Task: estimate the rev-vdW-DF2 result for molybdenum rhenium selenide (MoReSe4) (P-6m2).
Answer: atomic volume 20.3 Å^3/atom